Computed values

With r2SCAN meta-GGA, we obtain for tetragonal iron thioaluminate (FeAl$_2$S$_4$) (I$\bar{4}$2m) an energy separation to the next valence band of the same spin of 0.97 eV.

With r2SCAN+rVV10, we obtain for K2LiTiAs2 (Ibam) an energy separation to the next valence band of the same spin of 0.00 eV.

With r2SCAN+U, we obtain for YFeO3 (P63/mmc) an energy separation to the next valence band of the same spin of 0.00 eV.

With r2SCAN meta-GGA, we obtain for Cm5Nb2O12 (C2/m) an energy separation to the next valence band of the same spin of 1.14 eV.